Computed values

baddeleyite (zirconium(IV) oxide), (Ca<sub>Zr</sub> + v<sub>O</sub>) complex, charge -2, on the O site with 3 Zr at 2.05 to 2.16 Å, atom: O with 2 Zr at 1.96 to 2.07 Å and 1 Ca at 2.20 Å, 2.2 Å from the defect / HSE06 ΔSCF on r2SCAN geometries (remark: such values missed their lab check) / O 1s core-level shift relative to the same site in the perfect crystal -0.82 eV / O 1s binding energy minus its site-averaged value in the defect-free lattice -1.07 eV
Mg-doped monoclinic ZrO<sub>2</sub> (P21/c) with 3.12% of cation sites doped, charge-compensating O vacancies on 1.56% of O sites and uncompensated O vacancies on a further 1.56%, 0 GPa, Zr<sub>31</sub>MgO<sub>62</sub> quasirandom supercell, single configuration / PBEsol (remark: not checked against measurements) / calculated energy band gap (counting any defect levels) 1.49 eV
hexagonal hafnium diboride (P6/mmm), Bi<sub>Hf</sub> center / r2SCAN (remark: not checked against measurements; may not be converged with the cell's size) / dissolution energy of Bi with elemental bulk Bi and Hf as reference states 9.25 eV
low-cristobalite SiO<sub>2</sub>(101) (single-silanol coverage: 4.9 nm⁻²), band of the O-H stretch of hydrogen-bonded OH bonded to Si (one mode per cell) at the reacting site before the step O-HfCl3* + glycol → O-HfCl2(OCH2CH2OH)* + HCl (earlier: HfCl4 binds at O-H and loses Cl as HCl), simulation cell of 1.6 nm² / PBEsol (remark: not checked against measurements) / surface-normal component of the infrared intensity per cell 130 km/mol
a single Ti adatom on Co(0001) under 1.5% of biaxial tension / r2SCAN+rVV10 (remark: this method missed its lab check on metal adatoms) / adsorption energy relative to the free atom (negative = bound) -4.953 eV
amorphous Zr<sub>2</sub>Al<sub>2</sub>O<sub>7</sub> network, reaction Zr-O + HCl → Zr-Cl + H-O of one molecule with one Zr-O bond, single 2.17 Å Zr–O bond, a low-TS, low-product choice, attacked Zr linked to 7 O, leaving O linked to 1 Al and 2 Zr at angles of 99° and 138° to the bond / rev-vdW-DF2 on r2SCAN+rVV10 geometries (remark: the same calculation in r2SCAN+rVV10 missed its lab check on reaction energies; a learned potential made the glass; other bonds change too; the search is unsure in glasses with a metal; the molecule falls apart with no barrier; the attacked bond doesn't fully break) / net reaction energy E<sub>rxn</sub> (reference: molecule in vacuum and empty glass matrix, negative values favorable) 0.01 eV
amorphous form of Ga<sub>2</sub>O<sub>3</sub>, Ga atom (bonded to 5 O; 3.77 Å from the defect) at interstitial H (charge +1; as a hydroxyl; nearest metals Ga at 2.3 Å, Ga at 2.6 Å, Ga at 2.7 Å, Ga at 2.7 Å and Ga at 2.9 Å) / r2SCAN (remark: not checked against measurements; a learned potential made the glass; without the cell's charged background, about 0.2 eV higher per unit of positive charge; with the core hole its sign may differ) / initial-state Ga 1s core-level shift (CLS) from the mean Ga binding energy in the defect-free film 0.32 eV / defect-induced initial-state shift in the Ga 1s binding energy of the same atom 0.14 eV
hafnium zirconate (Pc), (La<sub>Zr</sub> + W<sub>Hf</sub>) complex, ordered alloy, ground-state structure in each charge state / DD-r2SCAN (remark: not checked against measurements) / defect relaxation volume in charge state -1 at E<sub>F</sub> = E<sub>VBM</sub> 11.7 Å3 / relaxation volume in charge state -1 with the Fermi level at the conduction band minimum 9.5 Å3
Si(100)-(2×1), with one OH and one H on each dimer, and every OH on the same side of the row, reaction O-H* + ZrCp(NMe2)3 → O-Zr(C5H5)(NMe2)2* + HNMe2 (first ligand exchange), 1.18 nm² cell / HSE06-D3(BJ)//r2SCAN+rVV10 (remark: r2SCAN+rVV10 missed its lab check on barriers; a barrierless path may exist; the saddle may be that of another motion) / energy barrier from an intermediate 0.05 eV / ΔE‡ relative to separated reactants -1.09 eV / activation barrier for the reverse reaction, starting from the adsorbed products 0.73 eV / overall energy barrier including desorption (largest rise from any state to a subsequent one) 0.15 eV
W(110) with an adatom, reaction W(CO)2* + CO(g) → W(CO)3* at the added W atom (originally bonded to 4 W), cell area 1.77 nm² / r2SCAN+rVV10 (remark: not checked against measurements; a state may be metastable) / reaction energy of ligand uptake -2.44 eV
gaseous SiHCl2, name: dichlorosilyl radical / binary-encounter-Bethe (BEB) theory on G0W0 levels//ωB97X-D3(BJ) (remark: not checked against measurements) / total electron-impact ionization cross section Q<sub>ion</sub>(70 eV) 10.4 Å² / total electron-impact ionization cross section Q<sub>ion</sub>(100 eV) 9.79 Å² / total electron-impact ionization cross section Q<sub>ion</sub>(200 eV) 7.40 Å² / total electron-impact ionization cross section Q<sub>ion</sub>(500 eV) 4.16 Å² / total electron-impact ionization cross section Q<sub>ion</sub>(1000 eV) 2.48 Å²
In-Ga-Zn oxide (amorphous, 1:4:1 metal atomic ratio), O atom (bonded to 2 In, 1 Ga and 1 Zn; 3.75 Å from the defect) at interstitial H (charge -1; as H on metal; nearest metals Ga at 1.6 Å, Zn at 1.8 Å, Ga at 2.8 Å, Ga at 2.9 Å and In at 3.1 Å) / HSE06 on r2SCAN geometries (remark: such values missed their lab check; a learned potential made the glass; usually not the lowest form at this charge; includes a lasting rearrangement of the glass) / ¹⁷O C_Q -2.69 MHz
CH<sub>2</sub> adsorbed on the Mo(110) surface with 2.3 preadsorbed Cp ligands per nm², A = 1.75 nm² / RPBE//rev-vdW-DF2 (remark: the same calculation in rev-vdW-DF2 missed its lab check on clean surfaces; the clean surface's cell may differ in width) / coverage-induced change in adsorption energy from the clean surface (positive if weaker) 0.19 eV
initially bare bixbyite Y<sub>2</sub>O<sub>3</sub>(111) after replacing 9.3 O per nm² with S, reaction O(surface) + H2S(g) → S(surface) + H2O(g), cell area 1.94 nm² / rev-vdW-DF2//r2SCAN+rVV10 (remark: not checked against measurements; a rebuilt layer, which a real surface needn't reach) / average reaction energy from zero to this coverage 0.25 eV / mean energy of reaction for raising the coverage from 6.2 per nm² to this value 0.41 eV
tetragonal titanium monoaluminide (P4/mmm), L1₀, uniaxial strain perpendicular to (001), in-plane lattice clamped / r2SCAN (remark: run without spin, though a magnetic state lies lower at the highest stress; past the first instability in r2SCAN) / Ti-Al bond length (most elongated bond of this type) under a tensile strain of 42% 3.503 angstrom
In-Ga-Zn oxide (amorphous, 1:2:1 metal atomic ratio), O atom (neighbours Zn at 1.94 Å (which has 4 O), Ga at 1.99 Å (4 O), In at 2.10 Å (4 O), Zn at 2.11 Å (5 O); 2.41 Å from the defect) at an O vacancy (charge +2; the missing O was bonded to 1 In, 1 Ga and 1 Zn; nearest metals Zn at 2.5 Å, In at 2.8 Å, Ga at 2.9 Å, Ga at 3.2 Å and Zn at 3.3 Å) / r2SCAN with half a core hole (remark: such values missed their lab check; a learned potential made the glass) / change in oxygen K-edge X-ray absorption onset energy from that of the same atom without the defect -0.31 eV / shift in the center of gravity of the O K-edge absorption relative to the same atom without the defect -0.27 eV